First-principles data

Cr4Ti2Si5 [Ibam] | PBE | highest spin magnetic moment among all atomic sites: 0.000 μB
Cu2MnHfF8 [I-4] | PBE+U | highest spin magnetic moment among all atomic sites: 4.700 μB
iron monoselenide [Cmme], +3% axial strain along [010] at fixed cross-section | r²SCAN+rVV10 | highest spin magnetic moment among all atomic sites: 2.768 μB
sodium trifluoromanganate [Pm-3m] | LDA+U | highest spin magnetic moment among all atomic sites: 4.597 μB
MnS [Cmc21], +1% uniaxial strain along [001] | PBEsol | highest spin magnetic moment among all atomic sites: 3.878 μB | strain-induced change in total energy: 0.354 meV per atom | applied uniaxial stress (σ > 0 for tension): 0.599 GPa [experiment: unstrained MnS (α, Fm-3m): ordered moment = 5 μB (for Mn, low temperature, neutron diffraction)]
Sr3Cr2O5F2 [I4/mmm] | PBE+U | highest spin magnetic moment among all atomic sites: 2.850 μB
NiCoIn [P63/mmc], under 8 GPa | PBE (remark: doubtful) | highest spin magnetic moment among all atomic sites: 0.606 μB
silver chromium dioxide [C2/m], (010) biaxial strain, ε = -1.5% | LDA | highest spin magnetic moment among all atomic sites: 2.808 μB
RbGe3VO9 [P-6c2] | r²SCAN | highest spin magnetic moment among all atomic sites: 0.000 μB
Mg3Mn4Al2 [P-1] | PBE | highest spin magnetic moment among all atomic sites: 2.810 μB
CsMnV2O7 [P2/c] | r²SCAN | highest spin magnetic moment among all atomic sites: 3.720 μB
SrCaMn2O6 [Fm-3m], on the lattice of SrCaTi2O6 | PBEsol | highest spin magnetic moment among all atomic sites: 2.689 μB